Formula  Space group  Case  Method  Quadrupole coupling eQVzz/h of ⁷³Ge [MHz]  Field-gradient asymmetry η  Net spin on the atom (in its Voronoi cell) [electrons]  Net s spin on the atom (in its PAW sphere) [electrons]  Net p spin on the atom (in its PAW sphere) [electrons]  Net d spin on the atom (in its PAW sphere) [electrons]
rutile germania  P4$_2$/mnm, #136  Y atom occupying a Ge lattice site (Y$_{Ge}$), charge +1, spin 1, about C2v symmetry, nucleus: Ge with 6 O at 1.83 to 1.98 Å, 1.98 Å from the atom with the most spin, mean of 2 alike  HSE06  19.1  0.85  -0.008  -0.003  -0.007  -0.002